compound & space group & case & theory & remark & result \\
\hline
La2AgInSb4 & P-4m2 & at 3 GPa & PET-MAD-S 1.6 (machine-learned potential) & - & mean atomic volume 26.6 Å³ per atom \\
NaCo5O3F5 & Cm & - & SevenNet-0 (machine-learned potential) & not the ground state; without LO-TO splitting & top zone-centre optical mode 513 cm^-1 \\
B11 TiAg & P4/nmm, No. 129 & +1.6% equibiaxial strain in (110) & MACE-MPA-0 (machine-learned potential) & - & elastic strain energy 2.044 meV per atom; average in-plane stress (tensile positive) 1.072 GPa \\
Na₄B₂O₅ & C2/c, No. 15 & -1% equibiaxial strain in (100) & PBE & without LO-TO splitting & top zone-centre optical mode 1335 cm^-1 \\